Crystal; Case; Theory; Remark; Change in E_ads with respect to the pristine surface (positive = less strongly bound) [eV]
MoOCl3 adsorbed on Mo(110) with a precoverage of 3.6 C2H5 nm⁻²; 1.12 nm² cell; optB88-vdW//rev-vdW-DF2; "the same calculation in rev-vdW-DF2 missed its lab check on clean surfaces; it may split as it lands; an adsorbed state may be short-lived"; 0.75